Simulation summary

trimolybdenum silicide (Pm$\bar{3}$n), 0.2 at.% Mo-rich; RPBE + dilute-defect thermodynamics (remark: the same calculation in r2SCAN missed its lab check on diffusion in compounds); apparent activation energy for diffusion by the Mo vacancy mechanism at 300 °C, including vacancy formation and migration: 3.54 eV; apparent activation energy for diffusion by the Si vacancy mechanism at 300 °C, including vacancy formation and migration: 5.69 eV; total effective activation energy Q for diffusion by the Mo antisite/vacancy defect pair at 300 °C, sum of formation and migration terms: 5.10 eV; total effective activation energy Q for diffusion by the Si antisite/vacancy defect pair at 300 °C, sum of formation and migration terms: 7.02 eV; effective E$_{a}$ of diffusion by the divacancy mechanism at 300 °C, sum of formation and migration energies: 5.69 eV; Q$_{eff}$ (300 °C, Mo interstitial, formation + migration): 7.33 eV
Al$_{8}$Mo$_{3}$ (C2/m), Al-rich by 0.2 at.%, β = 101°; RPBE + dilute-defect thermodynamics (remark: the same calculation in r2SCAN missed its lab check on diffusion in compounds; a lower path may exist); effective diffusion activation energy, Mo vacancy mechanism, c direction, 300 °C, including vacancy formation and migration: 4.30 eV; E$_{a}$ = E$_{f}$ + E$_{m}$ for diffusion along [001] mediated by Al antisite-vacancy pairs at 300 °C, effective value: 5.09 eV; E$_{a}$ = E$_{f}$ + E$_{m}$ for diffusion along [001] mediated by Mo antisite-vacancy pairs at 300 °C, effective value: 7.03 eV; Q$_{eff}$ for c-axis diffusion via divacancies at 300 °C, E$_{f}$ + E$_{m}$: 5.42 eV; effective diffusion activation energy, interstitial Mo, c direction, 300 °C, including formation and migration contributions: 7.20 eV